Simulation summary

According to r²SCAN+SOC, Mo$_2$RhTi$_2$ (I4/mmm, No. 139) (remark: doubtful: it includes the strain energy of another functional's geometry) has a formation energy per atom of -0.51 eV/atom.
At the PET-MAD-S 1.6 (machine-learned potential) level, a neutral Y vacancy in Y2Ir4CuP3 (P-4m2) (40-atom cell, from the pure elements) shows a formation energy of 4.45 eV.
Experimentally, bulk Po (Pm-3m) has a band gap of 0 eV (metallic, no gap). According to r²SCAN+D3(BJ), a (311)-oriented simple cubic polonium surface (film thickness 8.0 Å) has a calculated energy band gap of 0.00 eV.
At the HISS level, a (11-20)-oriented BiInTe$_2$ surface (R3m, No. 160) (film thickness 8.8 Å) shows a conduction band minimum below the vacuum level of 3.58 eV.